Al$_6$As$_4$Se$_4$Zn (F$\bar{4}$3m, #216) by r²SCAN+rVV10 → density 3.99 g cm⁻³, energy relative to competing phases 26 meV per atom, cohesive energy (E$_{coh}$) 3.90 eV atom⁻¹
BiHg$_2$Pt (Cmce, #64) by r2SCAN meta-GGA → density 13.08 g cm⁻³, energy relative to competing phases 216 meV per atom, cohesive energy (E$_{coh}$) 2.20 eV atom⁻¹, density of states at the Fermi energy 0.32 per eV per atom